DFT results

Yb2Os2O7 in Imma by r2SCAN => E_form -2.15 eV per atom
lithium thallium dysprosium chloride (LiTlDyCl5) in C2/c by r²SCAN+rVV10 => E_form -2.17 eV per atom
rubidium manganese vanadium oxide (RbMnVO4) in P63 by r²SCAN+U => E_form -2.34 eV per atom
Y-Pt-In compound Y2Pt2In in P4/mbm by r2SCAN => E_form -1.19 eV per atom
rubidium thallium cobalt bromide (RbTlCo2Br8) in P-1 by r²SCAN+U+rVV10 => E_form -0.72 eV per atom
MoO7P2 in C2 by r²SCAN+U => E_form -2.33 eV per atom
Fe6NiGaN2 in Fm-3m by r2SCAN => E_form -0.05 eV per atom
rubidium potassium iridium fluoride (RbKIrF6) in P312 by r2SCAN => E_form -2.37 eV per atom